RuPt3 (space group No. 47) | BEEF-vdW (remark: doubtful) | mean Fermi velocity: 3.070 10⁵ m/s
ZnHg4SSe4 (space group No. 44) | HISS | calculated smallest direct gap: 0.575 eV | hole mass (harmonic mean over directions): 0.142 m_e